Calculated properties

Calculations on Ge4F4IBr3 [Cm] with hybrid DFT (HSE06) yield a calculated electronic band gap of 3.50 eV.

Calculations on Sc$_2$PBi [P6$_3$/mmc, hexagonal] with DFT (PBEsol) yield a calculated electronic band gap of 0.00 eV.

With DFT (r2SCAN), we obtain for MoSi2-type Au$_2$Al [I4/mmm, tetragonal] (-0.5% biaxial strain in the (001) plane) a calculated electronic band gap of 0.00 eV. As measured, unstrained Au2Al (phase not stated) has a band gap of 0 eV (metallic, no gap).

Calculations on RbScCdF$_6$ [P312, trigonal] with hybrid DFT (HSE06) yield a calculated electronic band gap of 7.31 eV.